First-principles data

fluorinated monoclinic HfO2(001), with 7.6 bridging F per nm², F atom (in F5Mo; bonded to Mo; F-Mo 1.81 Å; one of 3 alike) of reacted MoF6 (split into F5Mo (on Hf and O) and F (on Hf)), coverage 0.95 per nm² / r²SCAN ΔSCF on r²SCAN+rVV10 geometries (remark: not checked against measurements; one of several forms of this termination; the surface is metastable, as it has a lower form; other products may be lower; less sure, as electrons probably drifted into a level that the hole pulls down) / F 1s core-electron binding energy shift (ΔCEBE) relative to F bound to Mo in an isolated MoF6 molecule: -1.50 eV / final-state relaxation contribution to the F 1s chemical shift from fluorine bonded to molybdenum in the free MoF6 molecule: -1.53 eV